At the SevenNet-0 (machine-learned potential) level, a neutral Mg self-interstitial (Mg_i) in wurtzite magnesia (36-atom cell, Mg-rich) shows a defect formation energy of 2.7 eV. At the r2SCAN+rVV10 level, a neutral Ge vacancy (V_Ge) in GeBi2Te4 (No. 160) (28-atom cell, from the pure elements) shows a defect formation energy of 1.0 eV. According to vdW-DF-cx, a neutral Bi vacancy (V_Bi) (site 2 of 2) in GeBi4Te7 (No. 164) (36-atom cell, from the pure elements) (remark: doubtful: it includes the strain energy of another functional's geometry) has a defect formation energy of 2.7 eV. According to DFT (r2SCAN), a neutral N interstitial in ThCr2Si2-type BaRh2As2 (I4/mmm) (25-atom cell, from the pure elements) (remark: doubtful: it includes the strain energy of another functional's geometry) has a defect formation energy of 1.8 eV. According to DFT-PBE, a neutral O vacancy (V_O) (site 4 of 4) in scandium niobate (No. 26) (24-atom cell, from the pure elements) has a defect formation energy of 4.9 eV. According to DFT (LDA), a neutral N vacancy (V_N) (next to 4 Ga) in InGa3N2As2 (No. 38) (32-atom cell, from the pure elements) has a defect formation energy of 1.1 eV. At the r2SCAN+rVV10 level, a neutral Ba-on-Hf antisite in BaHfSbBi (R3m) (28-atom cell, from the pure elements) (remark: doubtful: it includes the strain energy of another functional's geometry) shows a defect formation energy of -0.4 eV. According to MACE-MPA-0 (machine-learned potential), a neutral O vacancy (V_O) (site 1 of 6) in HfZr3O8 (No. 38) (24-atom cell, from the pure elements) has a defect formation energy of 5.7 eV. According to WC, a neutral Ge vacancy (V_Ge) (site 1 of 6) in SiGe (No. 8) (36-atom cell, Ge-rich) (remark: doubtful: it includes the strain energy of another functional's geometry) has a defect formation energy of 2.7 eV. According to PET-OMat-S (machine-learned potential), a neutral P vacancy in wurtzite AlP (P63mc) (36-atom cell, Al-rich) has a defect formation energy of 2.6 eV. At the SevenNet-l3i5 (machine-learned potential) level, a neutral N vacancy in NaLiBa6N2 (P-6m2) (30-atom cell, from the pure elements) shows a defect formation energy of 1.6 eV. According to SevenNet-0 (machine-learned potential), a neutral B-on-P antisite in InB2P2As (I-4m2) (30-atom cell, from the pure elements) has a defect formation energy of 1.4 eV. At the DFT-PBE level, neutral Se on the S site (Se_S) in Y2SSe2 (No. 187) (under -1% of biaxial strain in the (0001) plane (on the ordered crystal's own axes), 35-atom cell, from the pure elements) (remark: doubtful: it includes the strain energy of another functional's geometry) shows a defect formation energy of 1.0 eV. According to r2SCAN+D3(BJ), a neutral N interstitial defect (N_i) in CdB4Sn (No. 47) (24-atom cell, from the pure elements) (remark: doubtful: it includes the strain energy of another functional's geometry) has a defect formation energy of 5.4 eV. According to DFT-PBE, a neutral Te vacancy (V_Te) in 2H-molybdenum ditelluride (24-atom cell, Te-rich) (remark: doubtful: it includes the strain energy of another functional's geometry) has a defect formation energy of 2.6 eV. At the MACE-MPA-0 (machine-learned potential) level, a neutral Ti-on-Al antisite (site 2 of 2) in TiNbRu4Al2 (P4/mmm) (32-atom cell, from the pure elements) shows a defect formation energy of 0.0 eV. At the DFT-PBE level, a neutral Sb vacancy (V_Sb) (site 5 of 7) in In8PSb7 (No. 1) (32-atom cell, from the pure elements) (remark: doubtful: it includes the strain energy of another functional's geometry) shows a defect formation energy of 1.4 eV. At the DFT-PBE level, a neutral Te vacancy (V_Te) (next to 3 Ge and 3 Sb) in a sheet of GST124 (28-atom cell, from the pure elements) shows a defect formation energy of 1.5 eV. According to MACE-MPA-0 (machine-learned potential), neutral W on the Ti site (W_Ti) (site 1 of 2) in Ti2W3CN4 (No. 156) (40-atom cell, from the pure elements) has a defect formation energy of 2.3 eV. At the DFT-PBE level, a neutral O interstitial defect (O_i) in α′-Ag3In (32-atom cell, Ag-rich) (remark: doubtful) shows a defect formation energy of -0.5 eV. At the DFT (LDA) level, a neutral Si vacancy (V_Si) (site 3 of 5) in Co3Ni2Si10 (No. 12) (45-atom cell, from the pure elements) (remark: doubtful: it includes the strain energy of another functional's geometry) shows a defect formation energy of 1.9 eV. According to PBE+D3(BJ), a neutral Mo vacancy (site 1 of 3) in WMo3S2Se6 (Cm) (24-atom cell, from the pure elements) has a defect formation energy of 5.4 eV. According to PBE+D3(BJ), a neutral Ga self-interstitial (Ga_i) in Ga4SeS3 (No. 156) (32-atom cell, from the pure elements) has a defect formation energy of 1.7 eV. According to PET-OMat-S (machine-learned potential), a neutral N vacancy (next to 3 B and 1 Ga) in GaBN2 (P3m1) (36-atom cell, from the pure elements) has a defect formation energy of 2.8 eV. According to PBEsol+D3, a neutral Li interstitial defect (Li_i) in sodium hydroxide (No. 57) (24-atom cell, from the pure elements) has a defect formation energy of 1.4 eV. At the MS2 level, a neutral C vacancy (V_C) in TiHfCN (No. 160) (28-atom cell, from the pure elements) (remark: doubtful: it includes the strain energy of another functional's geometry) shows a defect formation energy of 1.5 eV. According to DFT-PBEsol, a neutral Ge vacancy (V_Ge) (site 6 of 7) in Sn2Ge7Si (No. 8) (30-atom cell, from the pure elements) (remark: doubtful: it includes the strain energy of another functional's geometry) has a defect formation energy of 2.5 eV. According to SevenNet-0 (machine-learned potential), a neutral P vacancy (V_P) (site 2 of 3) in In4Al2P3Sb3 (No. 156) (36-atom cell, from the pure elements) has a defect formation energy of 2.0 eV. According to PET-OMat-S (machine-learned potential), a neutral Mn vacancy (V_Mn) in MnBi2Te4 (No. 166) (28-atom cell, from the pure elements) (remark: doubtful: it includes the strain energy of another functional's geometry) has a defect formation energy of -0.2 eV. According to MACE-MPA-0 (machine-learned potential), a neutral O vacancy (V_O) (3-fold site) in bismuth antimonate (No. 65) (24-atom cell, from the pure elements) has a defect formation energy of 2.0 eV. At the DFT-PBE level, a neutral Cu vacancy (V_Cu) in copper cobalt sulfide (No. 141) (28-atom cell, from the pure elements) shows a defect formation energy of 1.3 eV. According to vdW-DF, a neutral N self-interstitial (N_i) in Al6P5N (No. 157) (36-atom cell, from the pure elements) (remark: doubtful: it includes the strain energy of another functional's geometry) has a defect formation energy of 1.4 eV.